| Compound | System | Method | Remark | Result |
|---|---|---|---|---|
| amorphous Si3N4 with 4.3 NH2 and 4.3 NH per nm² | reaction MoO2Br2 → MoO2Br2* (in which the surface's Si-N bond parts) at a full inhibitor layer of acetic acid (bound by AcOH + NH2* → C2H3O2* + NH3; 4.3 per nm²), 1.16 nm² cell, gas at 10 Pa | transition-state theory on HSE06-D3(BJ)//r2SCAN+rVV10 | not checked against measurements; its edge-sharing tetrahedra may be unusually reactive; one patch of a glass that a learned potential made; the product can fall back, so it assumes a further step that takes 1 s; the slab has a lower form; with estimated vibrations | log10 of the net rate per site in s⁻¹, ignoring competing reactions (250 °C) -2.4; log10 of the net rate per site in s⁻¹, ignoring competing reactions (400 °C) -4.9; log10 of the net rate per site in s⁻¹, ignoring competing reactions (550 °C) -6.4 |
| methylated amorphous SiO2 (a model of SiOCH), with 2.8 Si-CH3 and 1.4 OH per nm² | reaction [C4H12NSi]* + Ru(acac)2(CO)2 → [C4H12NSi]Ru(acac)2(CO)* + CO (Ru(acac)2(CO)2 = bis(acetylacetonato)dicarbonylruthenium) at a full inhibitor layer of bis(dimethylamino)dimethylsilane (bound by SiMe2(NMe2)2 + H* → SiC4H12N* + C2H7N; 0.7 per nm²), 1.45 nm² cell, gas at 10 Pa | transition-state theory on rev-vdW-DF2//r2SCAN+rVV10 | not checked against measurements; one patch of a glass that a learned potential made; the slab may have a lower form; with estimated vibrations | log10 of the net rate per site in s⁻¹, ignoring competing reactions (150 °C) -21.9; log10 of the net rate per site in s⁻¹, ignoring competing reactions (250 °C) -18.3; log10 of the net rate per site in s⁻¹, ignoring competing reactions (350 °C) -15.9 |
| pristine W(110) | reaction [C3H9O3Si]* + HfCl4 → Cl* + [C3H9O3Si]HfCl3* at a full inhibitor layer of trimethoxy(phenyl)silane (bound by SiPh(OMe)3 → SiC9H13O3* + ½ H2; 1.3 per nm²), cell footprint 1.48 nm², gas pressure set to 10 Pa | transition-state theory on r2SCAN+rVV10 | not checked against measurements; a lower path may exist; from a constrained structure, not a true saddle; the product can fall back, so it assumes a further step that takes 1 s; the top may be a constrained point on the way into the layer; with estimated vibrations | log10 of the net rate per site in s⁻¹, ignoring competing reactions (150 °C) 2.3; log10 of the net rate per site in s⁻¹, ignoring competing reactions (250 °C) 1.9; log10 of the net rate per site in s⁻¹, ignoring competing reactions (350 °C) 0.3 |
| pristine Ru(0001) | reaction HfCp(NMe2)3 → Hf(C5H5)(NMe2)2* + NMe2* (HfCp(NMe2)3 = (cyclopentadienyl)tris(dimethylamido)hafnium) at a full inhibitor layer of butanethiol (bound by BuSH → C4H9S* + ½ H2; 5.7 per nm²), less one molecule per cell,, cell footprint 1.57 nm², gas pressure set to 10 Pa | transition-state theory on rev-vdW-DF2//r2SCAN+rVV10 | not checked against measurements; from a constrained structure, not a true saddle; the final products' energy is unknown; with estimated vibrations | log10 of the net rate per site in s⁻¹, ignoring competing reactions (150 °C) -65.2; log10 of the net rate per site in s⁻¹, ignoring competing reactions (250 °C) -54.1; log10 of the net rate per site in s⁻¹, ignoring competing reactions (350 °C) -46.5 |
| a-Al2O3 with a surface OH coverage of 7.2 per nm² | reaction tBuCOOH → O2CtBu* + H* (by O-H scission; tBuCOOH = pivalic acid), cell footprint 1.11 nm², gas pressure set to 10 Pa | transition-state theory on rev-vdW-DF2//r2SCAN+rVV10 | this method missed its lab check on sticking probabilities; includes a surface proton's move; one patch of a glass that a learned potential made; the product can fall back, so it assumes a further step that takes 1 s; the slab has a lower form; with estimated vibrations | log10 of the net rate per site in s⁻¹, ignoring competing reactions (150 °C) 0.3; log10 of the net rate per site in s⁻¹, ignoring competing reactions (250 °C) -0.7; log10 of the net rate per site in s⁻¹, ignoring competing reactions (350 °C) -2.7; log10 of the net rate per site in s⁻¹, ignoring competing reactions (450 °C) -4.2 |
| amorphous HfO2 with 6.7 OH per nm² | reaction O-H* + Hf(NMe2)4 → O-Hf(NMe2)3* + HNMe2 (Hf(NMe2)4 = tetrakis(dimethylamido)hafnium) at a full inhibitor layer of butylamine (bound by BuNH2 + OH* → C4H10N* + H2O; 4.2 per nm²), less one molecule per cell,, 1.19 nm² cell, gas at 10 Pa | transition-state theory on ωB97M-V//r2SCAN+rVV10 | not checked against measurements; from a constrained structure, not a true saddle; one patch of a glass that a learned potential made; the separated products may be too high; the top may be a constrained point on the way into the layer; with estimated vibrations | log10 of the net rate per site in s⁻¹, ignoring competing reactions (150 °C) -4.2; log10 of the net rate per site in s⁻¹, ignoring competing reactions (250 °C) -4.9; log10 of the net rate per site in s⁻¹, ignoring competing reactions (350 °C) -5.3 |